DFT results

Calculations on LaRu3SiSb in P-6m2, no. 187 (under uniaxial strain of +1.6% in the [1-100] direction, other dimensions fixed) with PET-OMAD-S (machine-learned potential) yield a strain energy of 3.121 meV atom⁻¹ and a σ_uniaxial (tensile > 0) of 3.318 GPa.
With GGA-PBE, we obtain for Ca2PbSnO6 in Pmm2, no. 25 (in the unit cell of Ca2TiSnO6) a theoretical lowest direct band-gap energy E_dir of 1.637 eV.